Computed values

Task: estimate the r2SCAN+U result for Cr1 Ga1 O6 Te1 (P4_2nm).
Answer: total magnetic moment per atom 0.00 Bohr magnetons per atom

Task: estimate the r2SCAN+rVV10 result for Ag1 Ba1 Cl8 Sr2 (P-1).
Answer: total magnetic moment per atom 0.00 Bohr magnetons per atom

Q: What does DFT-r2SCAN give for Ce1 H5 Ru1 (Immm)?
A: The total magnetic moment per atom is 0.01 Bohr magnetons per atom.

Task: estimate the r2SCAN+U result for CuMnGaO4 (P4122).
Answer: total magnetic moment per atom 0.43 Bohr magnetons per atom

Q: What does DFT-r2SCAN give for VPd6Au5 (Cmmm)?
A: The total magnetic moment per atom is 0.00 Bohr magnetons per atom.

Q: What does r2SCAN+U give for Ag3 Co1 O8 Pd3 (C2/m)?
A: The total magnetic moment per atom is 0.08 Bohr magnetons per atom.

Q: What does DFT-r2SCAN give for Am1 Cu2 O7 Sr2 Tl1 (Pmm2)?
A: The total magnetic moment per atom is 0.00 Bohr magnetons per atom.

Task: estimate the r2SCAN+U result for Ge2 O7 Pu1 Yb1 (C2).
Answer: total magnetic moment per atom 0.36 Bohr magnetons per atom